{"compound": "monoclinic CSi4Sn", "space_group": "#8", "system": "V_C× (next to 4 Si), 36-atom cell, from the pure elements", "method": "DFT (PBEsol)", "defect formation enthalpy ΔHf [eV]": 0.1}
{"compound": "Sc2TeSe", "space_group": "R3m", "system": "I substituting for Te, 7.69% I", "method": "r2SCAN+SOC", "density of states N(E) averaged over approximately EF ± 0.4 eV [states/eV per atom]": 0.511}